Simulation summary

| Crystal | System | Theory | Remark | Activation barrier (from the adsorbed state) [eV] | Transition-state energy (relative to the separated reactants) [eV] |
|---|---|---|---|---|---|
| hydroxylated monoclinic ZrO2(-111), with 4.5 bridging OH per nm², carrying the product of Ru(dmbd)(CO)3 → Ru(dmbd)(CO)2* + CO | reaction Ru(dmbd)(CO)2* + H2 → RuH(CO)2(dmbd·H)*, 1.33 nm² cell | ωB97M-V//r2SCAN+rVV10 | not checked against measurements; an unconfirmed saddle | 1.48 | 1.26 |